Calculated properties

According to DFT (r2SCAN), ZrSc$_5$ (space group #8) has an electrons outside the atoms per formula unit of 0.36.
At the DFT (r2SCAN) level, Ni$_2$Y$_5$Te (space group #140) shows an electrons outside the atoms per formula unit of 0.14.
According to DFT (r2SCAN), HfTi3 (space group P63/mmc) has an electrons outside the atoms per formula unit of 0.07.
According to DFT (r2SCAN), Y4NiIn (space group F-43m) has an electrons outside the atoms per formula unit of 0.28.
According to DFT (r2SCAN), AlPd$_2$Y$_5$ (space group #140) has an electrons outside the atoms per formula unit of 0.10.
At the DFT (r2SCAN) level, Na8BaSr3 (space group P3m1) shows an electrons outside the atoms per formula unit of 0.17.
At the DFT (r2SCAN) level, Zr$_4$Hf$_2$Sc (space group #166) shows an electrons outside the atoms per formula unit of 0.19.
According to DFT (r2SCAN), Ti4CoNi (space group P4/mmm) has an electrons outside the atoms per formula unit of 0.38.
At the DFT (r2SCAN) level, RuYLa$_2$Sr (space group #123) shows an electrons outside the atoms per formula unit of 0.10.
At the DFT (r2SCAN) level, Sr7Au3 (space group P63mc) shows an electrons outside the atoms per formula unit of 0.07.
At the DFT (r2SCAN) level, Sn$_2$Sr$_5$As (space group #140) shows an electrons outside the atoms per formula unit of 0.35.
At the DFT (r2SCAN) level, Ba$_6$Si$_2$Sb (space group #71) shows an electrons outside the atoms per formula unit of 0.31.
According to DFT (r2SCAN), Ga$_2$InTi$_6$ (space group #136) has an electrons outside the atoms per formula unit of 0.13.
According to DFT (r2SCAN), GaSc$_3$O (space group #194) has an electrons outside the atoms per formula unit of 0.07.
At the DFT (r2SCAN) level, Zr$_2$Mg (space group #139) shows an electrons outside the atoms per formula unit of 0.10.
At the DFT (r2SCAN) level, Al$_2$Ga$_9$Mg (space group #191) shows an electrons outside the atoms per formula unit of 0.05.